According to HSE06, with r²SCAN's spin-orbit correction, orthorhombic K2WSe4 in Pnma has a calculated bandgap of the photodiode absorber of 1.79 eV.

According to derived from AMSET without the carriers' screening of phonons (r²SCAN's bands fitted to HSE06's, with spin-orbit coupling), and from the phonons' Boltzmann equation (r²SCAN), RbMoSbO6 in Ima2 has a ZT_max (n-type, T = 600 K, κph scaled from 300 K) of 0.0484.

At the HSE06 level, CsAgZrTe3 in Cmc21 shows a calculated Eg of 0.8 eV.

According to isotropic Eliashberg theory in r²SCAN, orthorhombic Mo3B4 in Immm has a superconducting critical temperature Tc from the isotropic Eliashberg equations of 12.2 K.

At the Boltzmann equation in r²SCAN+rVV10, with S's mass set to 127.6 level, tetragonal Ag2ZnSiS4 in I-4 (temperature: 300, mass of: S, mass: 127.6) shows an orientation-averaged phonon thermal conductivity at 300 K from the Boltzmann transport equation using r²SCAN and a modified mass for one element of 0.66 W m⁻¹ K⁻¹, a phonon thermal conductivity κph in the highest-κ direction at 300 K, from the Boltzmann equation with r2SCAN and a modified mass for one element of 0.73 W m⁻¹ K⁻¹, a r2SCAN BTE phonon thermal conductivity κph in the direction of poorest heat conduction at 300 K, with one element assigned a different mass of 0.53 W m⁻¹ K⁻¹, a κ_lat anisotropy ratio (max/min) at 300 K from the r2SCAN phonon BTE with mass substitution on a single element of 1.38, a direction-averaged κL at 300 K without isotope scattering (r2SCAN phonon BTE, modified atomic mass for one element) of 0.68 W m⁻¹ K⁻¹ and an average phonon linewidth-to-frequency ratio at 300 K from the r2SCAN Boltzmann transport equation with the mass of one element modified of 5.04 %.

According to r²SCAN+rVV10, tetragonal RbLiCdTe2 in I-4m2 has a magnetization M of 0.0 μB per atom.

According to perturbation theory (r²SCAN), tetragonal AgGa2AsSe2 in I-4m2 has an optical dielectric constant (AMSET input) of 9.4.

According to linear response in r²SCAN, tetragonal La2ZnBi4 in P-4m2 has a λ of 0.32.

According to r2SCAN, the (211) surface of Ta in Im-3m has a surface energy γ of 2.9 J m⁻². Measurements on Ta (Im-3m) find a mean surface energy of 2.5 J/m² (at the melting point).

According to r2SCAN, monoclinic Sr2AgAl3 in Cm has a r2SCAN plasma frequency of 3.52 eV, a r2SCAN resistivity of a square wire of width 8 nm at 300 K of 47.7 μΩ·cm, a phonon-limited resistivity at 77 K from the Ziman formula (r2SCAN) of 8.02 μΩ·cm, an electron momentum relaxation time at 300 K (Drude model) of 8.08 fs, a phonon-limited temperature coefficient of resistivity α (r2SCAN, 300 K) of 0.361 % per K and a ρ_max/ρ_min over crystal directions in r2SCAN of 2.82.

According to r²SCAN+DMFT at 600 K with a fixed double counting, paramagnetic, with an assumed rate for phonons, orthorhombic VCoAs in Pnma has a ρ_DMFT(600 K) of 171 μΩ·cm.

According to r2SCAN, the (1 1 2) surface of tetragonal Cs4IrO5 in I4 (remark: may be polar) has a surface energy γ of 0.3 J m⁻².